Ca2AuGaO4 (P4/mmm)
functional: LAK
calculated band gap: 0.00 eV

Rb2PtS2 (Immm), -1.2% uniaxial deformation along [100]
functional: DFT (PBE)
calculated band gap: 1.19 eV

KTaS3 (R3m), under 8 GPa
functional: AM05
remark: doubtful: the gap is so narrow that the bands may be crossed or inverted
calculated band gap: 0.03 eV

cubic cadmium(II) selenide (F-43m)
functional: PBE+D3(BJ)
calculated band gap: 0.55 eV
experiment: band gap = 1.7 eV (sphalerite, 300 K, direct)